First-principles data

At the r2SCAN level, Li2PdTeO6 [Pnn2] shows an electron band mass of 3.60 m_e.

At the r²SCAN+U level, V4OF11 [No. 1] shows an electron band mass of 9.30 m_e.

At the r²SCAN+U level, Na2CuMnF8 [No. 12] shows an electron band mass of 11.00 m_e.

According to r2SCAN, CaOBr2 [Cm] has an electron band mass of 0.70 m_e.

At the r²SCAN+rVV10 level, bismuth selenide bromide [No. 186] shows an electron band mass of 0.37 m_e.

According to r2SCAN, YCd2SbO6 [R3] has an electron band mass of 0.31 m_e.

According to r²SCAN+rVV10, WOTe7Cl5 [No. 54] has an electron band mass of 1.90 m_e.

At the r2SCAN level, YSiO2N [No. 63] shows an electron band mass of 0.53 m_e.

At the r²SCAN+rVV10 level, Ba2NBr [No. 166] shows an electron band mass of 0.57 m_e.

At the r2SCAN level, BeO [Pm-3n] shows an electron band mass of 0.55 m_e.

At the r2SCAN level, cubic ye'elimite (tetracalcium trialuminate sulfate) [No. 217] shows an electron band mass of 0.52 m_e.

At the r²SCAN+rVV10 level, Bi4HgS7 [No. 8] shows an electron band mass of 0.28 m_e.

According to r²SCAN+rVV10, C10H14CdN4O4 [No. 2] has an electron band mass of 4.50 m_e.

At the r2SCAN level, KCu3P3O8F6 [No. 15] shows an electron band mass of 38.00 m_e.

At the r²SCAN+U+rVV10 level, BaMnBr6 [No. 15] shows an electron band mass of 1.60 m_e.

At the r²SCAN+rVV10 level, NdSmBr3 [No. 12] shows an electron band mass of 1.60 m_e.

According to r2SCAN, Fr2Mg3H8 [C2/m] has an electron band mass of 0.46 m_e.

At the r²SCAN+rVV10 level, C8H16N2O2S2 [No. 14] shows an electron band mass of 4.10 m_e.

According to r2SCAN, SnRuIrO6 [No. 102] has an electron band mass of 3.80 m_e.

According to r2SCAN, Rb2PO3 [C2/m] has an electron band mass of 0.87 m_e.

At the r2SCAN level, ordered Ge0.25Si0.75O2 [No. 154] shows an electron band mass of 0.56 m_e.

According to r²SCAN+U+rVV10, cubic perovskite caesium manganese chloride has an electron band mass of 0.59 m_e.

At the r²SCAN+rVV10 level, Rb3ScPu2S6 [No. 12] shows an electron band mass of 37.00 m_e.

At the r2SCAN level, K2GaB5O10·4H2O [C2221] shows an electron band mass of 0.59 m_e.

At the r²SCAN+U level, Ga2CrVO6 [R3] shows an electron band mass of 7.20 m_e.

According to r²SCAN+rVV10, Fr2AsCl5 [No. 107] has an electron band mass of 1.90 m_e.

According to r²SCAN+rVV10, BaAgCuSe2 [No. 67] has an electron band mass of 0.51 m_e.

According to r²SCAN+rVV10, Cs2RbPb2Cl7 [No. 139] has an electron band mass of 0.43 m_e.

At the r²SCAN+U level, CrSO4 [No. 63] shows an electron band mass of 1.20 m_e.

According to r²SCAN+U, In2VO5 [No. 33] has an electron band mass of 3.80 m_e.

At the r2SCAN level, ScGa(BO3)2 [No. 148] shows an electron band mass of 3.90 m_e.

At the r2SCAN level, barium zinc oxide [No. 33] shows an electron band mass of 0.38 m_e.